Computed values

Formula	System	Method	Remark	Result
hydroxylated α-cristobalite SiO2(101) (single silanols, 4.9 OH/nm²)	O atom (in C7H9O3Ru; bonded to 2 O) of the adsorbed product of the step O-Ru(EtCp)* + O3 → O-Ru(EtCpO3)* (earlier: Ru(EtCp)(dmpd) binds at O-H and loses dmpd as Hdmpd; dmpd = 2,4-dimethylpentadienyl), θ = 0.61 nm⁻²	r2SCAN on r2SCAN+rVV10 geometries	the product may have lower forms	Bader charge of O (ground state) -0.06 e
β-Si3N4(0001) with 6.0 OH and 6.0 NH per nm²	surface O atom (bonded to H and Si, and to In of the adsorbate; donating an H bond to N; level with the adsorbate-free surface's top heavy atom) beside intact adsorbed InMe3, coverage 0.67 per nm²	r2SCAN on r2SCAN+rVV10 geometries	the surface is metastable, as it has a lower form	Bader charge of O (ground state) -1.50 e; Bader charge of O (with the core hole, counting its charge) -0.91 e